Calculated properties

transition state for the gas-phase protolysis reaction Al(C2H5)F2 + HF → AlF3 + C2H6, singlet-state reaction / ωB97X-D3(BJ) / breaking Al–C bond length: 2.03 angstrom / Al-C Mayer bond order (breaking bond): 0.83 / breaking H–F bond length: 1.07 angstrom / H-F Mayer bond order (breaking bond): 0.59 / d(Al–F) of the forming bond: 1.90 angstrom / Mayer's bond order for the nascent aluminum-fluorine bond: 0.51
an intermediate of the gas-phase ligand exchange Al(C2H5)2(CH3) + Al(CH3)3 → Al(C2H5)(CH3)2 + Al(C2H5)(CH3)2, singlet, with both the old and the new bonds / ωB97X-D3(BJ) / bond distance d_Al–C of the longer bond created by the reaction: 2.14 angstrom / Mayer bond order of the longer Al-C bond formed in the reaction: 0.53
the reactant complex of the gas-phase ligand exchange Ru(EtCp)(dmpd) + AlCl3 → Ru(dmpd)Cl + Al(EtCp)Cl2, singlet; dmpd: 2,4-dimethylpentadienyl / ωB97X-D3(BJ) / r(Al–C) for the bond made in the reaction: 2.85 angstrom / Al-C Mayer bond order (bond formed by the reaction): 0.05